Calculated properties

formula & space group & system & theory & average nearest-neighbor distance ⟨dNN⟩ [Å] & film thickness t from the outermost nuclear positions [Å] & minimum interatomic distance [Å] \\
\hline
hexagonal KZnSb (11-20) surface & P6_3/mmc, #194 & film thickness 9.0 Å & HSE06 hybrid DFT & 2.831 & 7.290 & 2.485 \\
rhombohedral PbSnPo2 (11-20) surface & R-3m, #166 & film thickness 6.9 Å & r2SCAN meta-GGA & 3.201 & 4.523 & 3.163 \\
Y2CuAl3 & Cm & (010) surface, 8.9 Å film & r2SCAN meta-GGA & 2.690 & 6.955 & 2.458 \\
tetragonal SrTiIr (100) surface & P4/nmm, #129 & film thickness 10.7 Å & r2SCAN meta-GGA & 2.716 & 8.475 & 2.388 \\
tetragonal Fe2TlSe2 (100) surface & I4/mmm, #139 & film thickness 7.2 Å & DFT (PBEsol) & 2.512 & 5.836 & 2.307 \\
tetragonal BaFeRhP2 (100) surface & I-4m2, #119 & film thickness 7.7 Å & r2SCAN meta-GGA & 2.453 & 6.640 & 2.200 \\
In2PSb & Amm2 & (110) surface, 9.1 Å film & DFT (PBEsol) & 2.699 & 8.791 & 2.519 \\
monoclinic InAlTe3 (001) surface & P2_1/c, #14 & film thickness 11.1 Å & r2SCAN meta-GGA & 2.618 & 10.12 & 2.504 \\
tetragonal ScHfCo2 (110) surface & P4/mmm, #123 & film thickness 8.8 Å & r2SCAN meta-GGA & 2.623 & 6.765 & 2.565 \\
tetragonal MnNi3 (100) surface & I4/mmm, #139 & film thickness 8.8 Å & DFT (PBEsol) & 2.431 & 7.166 & 2.390 \\
trigonal CuZnOS (11-20) surface & P3m1, #156 & film thickness 10.0 Å & DFT (PBEsol) & 1.993 & 9.154 & 1.847 \\
tetragonal ReCr2O6 (100) surface & P4_2/mnm, #136 & film thickness 4.5 Å & r2SCAN meta-GGA & 1.830 & 4.050 & 1.803 \\